Calculated properties

gas-phase reaction BiH2Ph → BiH2 + Ph by r2SCAN-D4//PBE0-D3(BJ) (remark: not checked against measurements) → bond dissociation enthalpy at 298 K 218.3 kJ/mol
gas-phase reaction Te(iPr)2 → Te(iPr) + iPr by r2SCAN-D4//PBE0-D3(BJ) → bond dissociation enthalpy at 298 K 182.7 kJ/mol
the gas-phase reaction Ru(CO)4(PF3) → Ru(CO)3(PF3) + CO by r2SCAN-D4//PBE0-D3(BJ) (remark: this method missed its lab check) → bond dissociation enthalpy at 298 K 157.6 kJ/mol
the gas-phase reaction Co(CO)2(NO)(PMe3) → Co(CO)(NO)(PMe3) + CO by ωB97M(2)//PBE0-D3(BJ) (remark: this method missed its lab check; the functionals disagree widely; far from the other functionals) → bond dissociation enthalpy at 298 K 295.8 kJ/mol
the gas-phase reaction In(SiCl3)Cl2 → InCl2 + SiCl3 by PBE0-D3(BJ) (remark: not checked against measurements) → bond dissociation enthalpy at 298 K 233.6 kJ/mol, reaction entropy at 298 K and 1 bar 167 J/(mol K)
gas-phase reaction SiCl3(NEt2) → SiCl3 + NEt2 by ωB97M-V//PBE0-D3(BJ) (remark: not checked against measurements) → bond dissociation enthalpy at 298 K 410.2 kJ/mol, Gibbs energy of reaction at 298 K and 1 bar 353 kJ/mol, Gibbs energy of reaction at 500 K and 1 bar 313 kJ/mol, Gibbs energy of reaction at 700 K and 1 bar 274 kJ/mol
gas-phase reaction MoO → Mo + O by CCSD(T)//PBE0-D3(BJ) (remark: not checked against measurements) → bond dissociation enthalpy at 298 K 511.0 kJ/mol
gas-phase reaction In(MeCp) → In + MeCp by ωB97M(2)//PBE0-D3(BJ) (remark: not checked against measurements; spin-orbit coupling is treated only roughly) → bond dissociation enthalpy at 298 K 309.6 kJ/mol
gas-phase reaction ZrF(OH)3 → ZrF(OH)2 + OH by ωB97M(2)//PBE0-D3(BJ) (remark: not checked against measurements) → bond dissociation enthalpy at 298 K 525.5 kJ/mol
gas-phase reaction RhCp(CO)(thf) → RhCp(thf) + CO, thf: tetrahydrofuran by r2SCAN-D4//PBE0-D3(BJ) (remark: not checked against measurements) → bond dissociation enthalpy at 298 K 242.0 kJ/mol
gas-phase reaction MoO2Cl2(OMe2) → MoO2Cl2 + Me2O by r2SCAN-D4//PBE0-D3(BJ) (remark: this method missed its lab check) → bond dissociation enthalpy at 298 K 41.3 kJ/mol
gas-phase reaction SiCl(OMe)3 → SiCl(OMe)2 + OMe by CCSD(T)//PBE0-D3(BJ) (remark: not checked against measurements) → bond dissociation enthalpy at 298 K 518.6 kJ/mol
gas-phase reaction BiPh3 → BiPh2 + Ph by CCSD(T)//PBE0-D3(BJ) (remark: not checked against measurements) → bond dissociation enthalpy at 298 K 261.4 kJ/mol
gas-phase reaction MoFCl4 → MoFCl3 + Cl by ωB97M(2)//PBE0-D3(BJ) → bond dissociation enthalpy at 298 K 208.5 kJ/mol
gas-phase reaction Co(acac)(C2H4)2 → Co(C2H4)2 + acac, acac: acetylacetonato by ωB97M-V//PBE0-D3(BJ) (remark: not checked against measurements; a ground state's spin is unsure; spin-contaminated) → bond dissociation enthalpy at 298 K 340.6 kJ/mol, Gibbs energy of reaction at 298 K and 1 bar 285 kJ/mol, Gibbs energy of reaction at 500 K and 1 bar 246 kJ/mol, Gibbs energy of reaction at 700 K and 1 bar 208 kJ/mol
the gas-phase reaction Al(NMe2) → Al + NMe2 by r2SCAN-D4//PBE0-D3(BJ) (remark: not checked against measurements) → bond dissociation enthalpy at 298 K 347.4 kJ/mol
gas-phase reaction Co(Me-amd)3 → Co(Me-amd)2 + Me-amd, Me-amd: N,N'-dimethylacetamidinato by ωB97M(2)//PBE0-D3(BJ) (remark: not checked against measurements; the functionals disagree widely; far from the other functionals; a ground state's spin is unsure) → bond dissociation enthalpy at 298 K 262.1 kJ/mol
gas-phase reaction MgCp(NCO) → MgCp + NCO by ωB97M(2)//PBE0-D3(BJ) (remark: not checked against measurements) → bond dissociation enthalpy at 298 K 464.8 kJ/mol
gas-phase reaction BH2(NEt2) → BH(NEt2) + H by PBE0-D3(BJ) (remark: not checked against measurements) → bond dissociation enthalpy at 298 K 425.8 kJ/mol, reaction entropy at 298 K and 1 bar 125 J/(mol K)
gas-phase reaction Hf(SiH3)(OMe)3 → Hf(OMe)3 + SiH3 by CCSD(T)//PBE0-D3(BJ) (remark: not checked against measurements) → bond dissociation enthalpy at 298 K 279.1 kJ/mol
gas-phase reaction W(CO)5(N2) → W(CO)5 + N2 by PBE0-D3(BJ) (remark: this method missed its lab check) → bond dissociation enthalpy at 298 K 104.8 kJ/mol, reaction entropy at 298 K and 1 bar 146 J/(mol K)
the gas-phase reaction Y(dmae)3 → Y(dmae)2 + dmae, dmae: 2-dimethylaminoethoxo by ωB97M-V//PBE0-D3(BJ) (remark: not checked against measurements; the functionals disagree widely) → bond dissociation enthalpy at 298 K 549.8 kJ/mol, Gibbs energy of reaction at 298 K and 1 bar 485 kJ/mol, Gibbs energy of reaction at 500 K and 1 bar 438 kJ/mol, Gibbs energy of reaction at 700 K and 1 bar 392 kJ/mol
gas-phase reaction SnCl3(OEt) → SnCl2(OEt) + Cl by r2SCAN-D4//PBE0-D3(BJ) → bond dissociation enthalpy at 298 K 341.1 kJ/mol
gas-phase reaction W(CO)5(NH3) → W(CO)4(NH3) + CO by PBE0-D3(BJ) (remark: this method missed its lab check) → bond dissociation enthalpy at 298 K 186.2 kJ/mol, reaction entropy at 298 K and 1 bar 179 J/(mol K)
gas-phase reaction SnCl3(OMe) → SnCl2(OMe) + Cl by r2SCAN-D4//PBE0-D3(BJ) → bond dissociation enthalpy at 298 K 340.1 kJ/mol
gas-phase reaction Ti(NMe2)3 → Ti(NMe2)2 + NMe2 by r2SCAN-D4//PBE0-D3(BJ) (remark: not checked against measurements) → bond dissociation enthalpy at 298 K 330.2 kJ/mol
gas-phase reaction SbCl3(OMe2) → SbCl3 + Me2O by ωB97M-V//PBE0-D3(BJ) (remark: not checked against measurements; a ligand is only loosely held) → bond dissociation enthalpy at 298 K 37.0 kJ/mol, Gibbs energy of reaction at 298 K and 1 bar -4 kJ/mol, Gibbs energy of reaction at 500 K and 1 bar -35 kJ/mol, Gibbs energy of reaction at 700 K and 1 bar -65 kJ/mol
gas-phase reaction SbH2(NMe2) → SbH2 + NMe2 by r2SCAN-D4//PBE0-D3(BJ) (remark: not checked against measurements) → bond dissociation enthalpy at 298 K 179.3 kJ/mol
gas-phase reaction ReCp(CO)2(CNMe) → ReCp(CO)2 + CNMe, CNMe: methyl isocyanide by PBE0-D3(BJ) (remark: not checked against measurements) → bond dissociation enthalpy at 298 K 298.6 kJ/mol, reaction entropy at 298 K and 1 bar 139 J/(mol K)
gas-phase reaction MoCl5(NiPr2) → MoCl5 + NiPr2 by ωB97M(2)//PBE0-D3(BJ) (remark: not checked against measurements) → bond dissociation enthalpy at 298 K 131.8 kJ/mol
the gas-phase reaction SbH2(SMe) → SbH2 + SMe by PBE0-D3(BJ) (remark: not checked against measurements) → bond dissociation enthalpy at 298 K 231.9 kJ/mol, reaction entropy at 298 K and 1 bar 154 J/(mol K)
the gas-phase reaction GaCl2(OtBu) → GaCl(OtBu) + Cl by ωB97M(2)//PBE0-D3(BJ) (remark: not checked against measurements) → bond dissociation enthalpy at 298 K 410.8 kJ/mol